Calculated properties

rhombohedral Sc$_{2}$Mg$_{2}$Pd$_{3}$ in R$\bar{3}$m; r²SCAN; density of electronic states at ε$_{F}$: 0.57 per eV per atom
hexagonal PuAgGa in P$\bar{6}$m2; HSE06; theoretical E$_{gap}$: 0.00 eV
RbPbMnCl5 in C2/c; HSE06; theoretical E$_{gap}$: 4.61 eV
orthorhombic Y$_{4}$SnGeC in Cmcm; r²SCAN; density of electronic states at ε$_{F}$: 0.072 per eV per atom